Ti2P2As3Cl3 (Cm) was studied in PBE+D3(BJ), where its calculated E_g equals 0.00 eV.
Within DFT-LDA, TaPtS4 (#10) (on the lattice of VPtS4) is found to have a calculated E_g of 0.00 eV.
Zr2PtNiSi4 (Pm) (+2% biaxial strain in the (001) plane) was studied in DFT-LDA, where its calculated E_g equals 0.00 eV.
Ge2Sb2Te5 (#8) (+2% biaxial strain in the (001) plane) was studied in HSE06 hybrid DFT, where its calculated E_g equals 0.00 eV. As measured, unstrained Ge2Sb2Te5 (amorphous) has an optical gap of 0.7 eV (Tauc gap, r = 2, approximate, Tauc plot).
Within DFT (PBEsol), gamma-CuBr is found to have a calculated E_g of 0.29 eV. As measured, it has a band gap of 3.08 eV (γ, 0 K, direct).
MgHgAsBr (#156) was studied in HSE06 hybrid DFT, where its calculated E_g equals 0.62 eV.
Within DFT (PBEsol), LiPtAgGa (#216) is found to have a calculated E_g of 0.00 eV.
WZrSe4 (#156) was studied in HSE06 hybrid DFT, where its calculated E_g equals 0.00 eV.